DFT results

The (10-10) surface of Hf2AlB6 in P6/mmm (18.5 Å film) was studied in r2SCAN+SOC, where its workfunction equals 4.34 eV.